{"compound": "monoclinic IGZO", "space_group": "P2/m", "system": "P_O defect, ordered cation arrangement, at the O site with 2 Ga and 2 Zn nearest neighbours, mean distance 2.03 Å, net magnetization 0 μB in charge state +1 and 1 μB in charge state 0, metastable structure in charge state +1", "method": "r²SCAN", "remark": "one charge is never the lowest (negative U)", "ΔQ (+1/0) [amu^½ Å]": 8.48, "maximum ionic displacement between the +1 and 0 charge states [angstrom]": 0.66}
{"compound": "reaction Ir(MeCp)(chd)* → Ir(MeCp)* + chd* on Ir(211)", "system": "chd: 1,3-cyclohexadiene", "method": "rev-vdW-DF2", "remark": "this method puts whole depositions too far uphill", "reaction energy E_rxn, non-interacting separate adsorbates [eV]": -1.46}
{"compound": "Li-Nb co-doped wurtzite GaN with 4.17% Li and 4.17% Nb on the cation sites", "system": "zero external stress, random alloy modelled by one Ga44Li2Nb2N48 SQS", "method": "GGA-PBEsol", "remark": "not checked against measurements", "c-axis longitudinal acoustic velocity with piezoelectric stiffening [km/s]": 7.62}
{"compound": "hydrogen-passivated Si(100)-2×1 surface with one hydrogen atom on each dimer atom", "system": "etch step (*Si)2(*SiH)SiF + HF(g) → (*Si)(*SiH)SiF2 + *SiH (HF breaking the Si-Si back bond; biaxially strained by -2%), A_cell = 1.14 nm²", "method": "rev-vdW-DF2//r²SCAN+rVV10", "remark": "not checked against measurements", "binding energy of the reactant to the surface (negative if bound) [eV]": -0.34, "energy of the product state with respect to the non-interacting reactants [eV]": -0.67}
{"compound": "H2 adsorbed on Co/Si-terminated CoSi(100)", "method": "rev-vdW-DF2", "remark": "this method missed its lab check on binding energies", "Gibbs free energy change on adsorption (harmonic) at 200 °C and 10 Pa [eV]": 0.35, "Gibbs free energy change on adsorption (harmonic) at 300 °C and 10 Pa [eV]": 0.55, "Gibbs free energy change on adsorption (harmonic) at 400 °C and 10 Pa [eV]": 0.75}
{"compound": "bare Ru(0001) slab", "system": "reaction HfCl4 → HfCl3* + Cl* at a full inhibitor layer of thiophene (bound by thiophene → C4H4S*; 2.5 per nm²), in-plane cell area 1.57 nm²", "method": "r²SCAN+rVV10", "remark": "not checked against measurements; an unconfirmed saddle", "transition-state energy relative to the separated reactants [eV]": -0.99, "energy barrier with respect to the adsorbed state [eV]": 0.12, "TS energy on the inhibited surface relative to that on the uninhibited surface, each at its best site [eV]": 1.83}
{"compound": "amorphous indium gallium zinc oxide with an atomic ratio of In:Ga:Zn = 5:1:6", "system": "Ga atom (bonded to 4 O; 2.87 Å from the defect) at interstitial H (charge +1; as a hydroxyl; nearest metals Zn at 2.2 Å, Zn at 2.5 Å, In at 2.6 Å, In at 2.7 Å and Ga at 2.9 Å)", "method": "HSE06 on r²SCAN geometries", "remark": "such values missed their lab check; a learned potential made the glass", "⁷¹Ga quadrupolar coupling constant C_Q [MHz]": 9.3}
{"compound": "gaseous c-Si5H10⁺", "system": "doublet, cation of: cyclopentasilane", "method": "ωB97X-D3(BJ)", "shortest Si–H bond length [angstrom]": 1.478, "longest Si–H bond length [angstrom]": 1.491, "r_min(Si–Si bond) [angstrom]": 2.328, "longest Si–Si bond distance [angstrom]": 2.445}
{"compound": "cubic carbon", "space_group": "Fd-3m", "system": "Li_C defect, q = +1, 2 unpaired spins, Li relaxed off-site", "method": "HSE", "remark": "from a small supercell, whose images affect the defect strongly", "interatomic distance from Li to each of its 3 nearest C among the neighbours of Li and of its original site [angstrom]": 1.72, "d(Li–C) for the 4th closest C atom among the neighbours of Li and of its initial site [angstrom]": 2.24}
{"compound": "transition state of the gas-phase ligand metathesis of VOCl3 with Si2H6 yielding VH(O)Cl2 and SiH3SiH2Cl", "system": "singlet-state reaction", "method": "ωB97X-D3(BJ)", "V-Cl distance (breaking bond) [angstrom]": 2.35, "Mayer bond index of the breaking V···Cl bond": 0.69, "Si-H distance (breaking bond) [angstrom]": 1.70, "Mayer bond index of the breaking Si···H bond": 0.37, "interatomic distance R(V-H) of the incipient bond [angstrom]": 1.67, "Mayer bond order of the incipient V···H bond": 0.55}
{"compound": "amorphous indium gallium zinc oxide with an atomic ratio of In:Ga:Zn = 1:3:2", "system": "O atom (bonded to 1 In, 2 Ga and 1 Zn; 3.22 Å from the defect) at an O vacancy (charge 0; the missing O was bonded to 3 In and 1 Ga; nearest metals Ga at 1.7 Å, In at 2.2 Å, In at 2.5 Å, In at 2.6 Å and Zn at 3.1 Å)", "method": "r²SCAN", "remark": "such values missed their lab check; a learned potential made the glass", "¹⁷O C_Q [MHz]": -1.83, "EFG asymmetry parameter η": 0.44}
{"compound": "amorphous SiO2 with 4.1 Si-CH3 per nm²", "system": "C atom (bonded to H, O and 2 C) of intact adsorbed AlMe2(OiPr), coverage 0.69 per nm²", "method": "HSE06 ΔSCF on r²SCAN+rVV10 geometries", "remark": "its lab check passed, but had no case like this; one small patch, and a learned potential made the glass", "binding energy Eb of the carbon 1s level with respect to the vacuum level of the surface without adsorbates (calibrated to one measured line) [eV]": 291.79}
{"compound": "OH-terminated amorphous HfO2 (6.7 OH nm⁻²)", "system": "reaction O-[C5H13O2Si]* + MoO2Cl2 → O-MoO2Cl* + [C5H13O2Si]Cl* at a full inhibitor layer of trimethoxy(propyl)silane (bound by Si(nPr)(OMe)3 + H* → SiC5H13O2* + CH4O; 2.5 per nm²), less one molecule per cell,, 1.19 nm² periodic slab, gas held at 10 Pa", "method": "transition-state theory on HSE06-D3(BJ)//r²SCAN+rVV10", "remark": "not checked against measurements; one patch of a glass that a learned potential made; the product can fall back, so it assumes a further step that takes 1 s; with estimated vibrations", "log10(net TOF / s⁻¹) at 250 °C, without competing reactions": -6.8, "log10(net TOF / s⁻¹) at 400 °C, without competing reactions": -6.2, "log10(net TOF / s⁻¹) at 550 °C, without competing reactions": -7.5}
{"compound": "bare Si0.5Ge0.5(100), with buckled dimers (p(2×2)) versus amorphous SiO2 with 4.1 OH per nm²", "system": "initial uptake of GeH4 with no inhibitor, gas-phase precursor at a pressure of 10 Pa", "method": "transition-state theory on rev-vdW-DF2//r²SCAN+rVV10 (no better than guessing on published processes)", "remark": "this method missed its lab check on sticking probabilities; first steps on ideal surfaces, not a film's selectivity; one patch of a glass that a learned potential made; the limits are for a further step that takes 1 s or no time; the reference surface relaxed to a lower form; the slab has a lower form; this approach missed its lab check on selectivity; uptake on bare SiGe may be too low", "lower bound on log10 of the ratio of the uptake rate on bare SiGe to that on SiO2 at 400 °C": 8.7, "lower bound on log10 of the ratio of the uptake rate on bare SiGe to that on SiO2 at 500 °C": 6.0, "lower bound on log10 of the ratio of the uptake rate on bare SiGe to that on SiO2 at 600 °C": 4.0, "upper bound on the difference in log10 uptake rate at 400 °C (bare SiGe minus SiO2)": 10.1, "upper bound on the difference in log10 uptake rate at 500 °C (bare SiGe minus SiO2)": 8.9, "upper bound on the difference in log10 uptake rate at 600 °C (bare SiGe minus SiO2)": 7.9}
{"compound": "NH3* + Cl* → NH2* + HCl* on the Si-terminated C49-TiSi2(021) surface (lattice parameters a < c < b)", "method": "rev-vdW-DF2", "remark": "not checked against measurements", "reaction energy E_rxn, non-interacting separate adsorbates [eV]": 0.62}
{"compound": "amorphous indium gallium zinc oxide with an atomic ratio of In:Ga:Zn = 1:1:2", "system": "O atom (of a hydroxyl; neighbours Zn at 2.08 Å (which has 5 O), Zn at 2.10 Å (4 O), In at 2.35 Å (3 O); H at 0.969 Å; 0.97 Å from the defect) at interstitial H (charge -1; as a hydroxyl; nearest metals Zn at 2.3 Å, Zn at 2.5 Å, Zn at 2.6 Å, In at 2.9 Å and Zn at 2.9 Å)", "method": "HSE06 ΔSCF on r²SCAN geometries", "remark": "a learned potential made the glass; it may ionize in a larger cell; metals trap two of the electrons, and in HSE06 such forms are almost never as stable as charge +1; includes a lasting rearrangement of the glass; without the cell's charged background, about 0.2 eV higher per unit of positive charge", "O 1s binding energy relative to the average for oxygen in the defect-free film [eV]": 1.21}
{"compound": "gas-phase ligand redistribution reaction Si(CH3)3(N(CH3)2) + Zn(C2H5)2 → Si(CH2CH3)(CH3)2(N(CH3)2) + Zn(C2H5)(CH3)", "method": "transition-state theory with Eckart tunneling on ωB97M-V//ωB97X-D3(BJ)", "remark": "not checked against measurements", "base-10 logarithm of the high-pressure-limit probability of reaction per collision at 100 °C": -29.8, "base-10 logarithm of the high-pressure-limit probability of reaction per collision at 200 °C": -25.3, "base-10 logarithm of the high-pressure-limit probability of reaction per collision at 300 °C": -22.3, "base-10 logarithm of the high-pressure-limit probability of reaction per collision at 400 °C": -20.2}
{"compound": "vanadium on Mo's site beside a vacancy of Se in free-standing monolayer 2H-MoSe2", "method": "HSE", "remark": "may be a broken-symmetry spin state; such sites, shapes and spins missed their lab check", "total spin magnetisation (q = -2) [μB]": 1}
{"compound": "solid Al(C16H27N2)(Me)2 (C16H27N2 has SMILES CC(C)(C)C[N-]c1ccccc1NCC(C)(C)C)", "system": "molecular crystal, space group P-1, 2 formula units per primitive cell", "method": "r²SCAN+rVV10//rev-vdW-DF2", "remark": "the same calculation in rev-vdW-DF2 missed its lab check on differences between like compounds", "E_sub (no ZPE or thermal corrections) [kJ mol⁻¹]": 135.3, "ΔH_sub(298 K) estimated as ΔE_static − 2RT [kJ mol⁻¹]": 130.3}
{"compound": "the gas-phase reaction AsCl2Br → AsCl2 + Br", "method": "CCSD(T)//PBE0-D3(BJ)", "BDE_298 [kJ mol⁻¹]": 244.3}
{"compound": "Mg-Zr co-doped wurtzite AlN with 8.33% Mg and 8.33% Zr on the cation sites", "system": "zero external stress, random alloy modelled by one Al40Mg4Zr4N48 SQS", "method": "r²SCAN", "c-axis longitudinal acoustic velocity with piezoelectric stiffening [km/s]": 9.85}
{"compound": "iridium cluster (n = 3) on a monolayer WS2 support", "system": "most stable configuration found, no reaction with the surface", "method": "r²SCAN+rVV10", "remark": "this method missed its lab check; rests on an intact structure that is metastable against reacting with the surface", "adatom detachment energy (one atom, final state an isolated adatom) [eV]": 2.53}
{"compound": "diamond-structure Ge (Fd-3m) in which Sb replaces 0.463% of the atoms (N_Sb = 2.0×10²⁰ cm⁻³)", "system": "regularly spaced neutral dopants, constrained to the pristine r2SCAN cell, no SO coupling, CBM assigned to the L point", "method": "LAK on r²SCAN geometries", "remark": "the same calculation in HSE06 missed its lab check", "calculated band gap change of the undoped host at the same electron concentration in a jellium background [eV]": -0.003}
{"compound": "H-passivated Ge(100)-2×1 surface made up of H–Ge–Ge–H dimers", "system": "band of the rock of CH3 bonded to N (mixed with the N-C stretch of CH2 bonded to C and N; the higher in wavenumber of 2 such; 3 modes per cell) at the reacting site after the step Ge-H* + Hf(NEtMe)4 → Ge-Hf(NEtMe)3* + HNEtMe, 1.3 nm² per periodic cell", "method": "GGA-PBEsol", "remark": "not checked against measurements; the product may have lower forms", "infrared band strength per cell for out-of-plane polarisation [km/mol]": 30}
{"compound": "polar orthorhombic zirconia", "system": "F_i defect", "method": "HSE", "remark": "a lower state may be missing; the guest may have taken a host atom's site; a further charge may be stable; this method missed its lab check", "highest thermodynamically stable charge state [e]": 1}
{"compound": "the reaction CH2NH* → CH2* + NH* on Si-terminated PtSi(011) (axes b < a < c)", "method": "harmonic transition-state theory on r²SCAN+rVV10//rev-vdW-DF2", "remark": "the same calculation in rev-vdW-DF2 missed its lab check on barriers", "log10(kf/s⁻¹) at 200 °C": -2.7, "log10(kf/s⁻¹) at 300 °C": 0.3, "log10(kf/s⁻¹) at 400 °C": 2.4, "log10 of the reaction probability per incident gas molecule at 300 °C": 0.0}
{"compound": "AlF on CoAl(110) with mixed Al/Co termination", "system": "slab cell with a surface area of 0.91 nm²", "method": "r²SCAN+rVV10//rev-vdW-DF2", "remark": "not checked against measurements; the slab's lower magnetic state isn't used", "E_ads per adsorbate at 1.1 nm⁻² (average, negative = bound) [eV]": -3.38, "E_ads per adsorbate at 6.6 nm⁻² (average, negative = bound) [eV]": -3.57, "E_ads per adsorbate at 8.8 nm⁻² (average, negative = bound) [eV]": -3.57, "E_ads per adsorbate at 9.9 nm⁻² (average, negative = bound) [eV]": -3.46, "E_ads per adsorbate at 11.0 nm⁻² (average, negative = bound) [eV]": -3.33, "E_ads per adsorbate at 12.1 nm⁻² (average, negative = bound) [eV]": -3.17}
{"compound": "fluorinated wurtzite ZnO(0001), with 5.6 bridging F per nm²", "system": "etch step *ZnF2 + *O + HF(g) + H2O(g) → *ZnF2-F + *O-H + H2O(g) (HF splitting its H-F bond over ZnF2 and O, with H2O as the proton's relay), 1.08 nm² slab cell", "method": "r²SCAN+rVV10", "remark": "the polar slab has an unscreened field", "ΔE_ZPE for the barrier measured from the adsorbed state [eV]": -0.10, "zero-point contribution to the energy of the transition state above the separated reactants [eV]": 0.10, "zero-point correction to the co-adsorption energy of both molecules before reaction [eV]": 0.20}
{"compound": "hexagonal Zr4Al3", "space_group": "P6/mmm", "system": "Al_i defect", "method": "r²SCAN + transition-state theory with r²SCAN vibrations", "remark": "this method missed its lab check on diffusion in compounds; a lower path may exist", "log₁₀ of the defect's own diffusivity parallel to c (cm²/s, not multiplied by defect concentration) at 300 °C": -11.3}
{"compound": "gas-phase reaction Zr(OMe)4(PMe3) → Zr(OMe)4 + PMe3", "method": "r²SCAN-D4//PBE0-D3(BJ)", "remark": "not checked against measurements", "BDE_298 [kJ mol⁻¹]": 45.2}
{"compound": "Ta solute at the Σ9(114)[1-10] STGB in bcc Mo", "system": "A = 0.84 nm² per solute", "method": "GGA-PBEsol", "remark": "only its sign in r2SCAN was checked against measurements", "ΔW_sep per solute atom (Rice-Wang), solute at the most stable site of either fracture surface, negative for embrittlement [eV]": 0.45}
{"compound": "amorphous Si3N4 terminated with 4.3 F atoms and 4.3 NH groups per nm²", "system": "etch step (*N)SiF3 + HF(g) + NH3(g) → *NH + NH3(g) + SiF4(g) (HF breaking the last Si-N back bond, with NH3 as the proton's relay; once the site has reacted with 2 HF), scission of the 1.67 Å bond at the Si with starting bonds Si-F 1.57, 1.58, 1.58 Å and Si-N 1.67 Å, in-plane cell area 1.16 nm²", "method": "r²SCAN+rVV10", "remark": "its edge-sharing tetrahedra may be unusually reactive; one patch of a glass that a learned potential made; one site of one small amorphous model; the surface is metastable, as it has a lower form", "zero-point energy correction to the reaction energy from separated reactants to separated products [eV]": 0.07}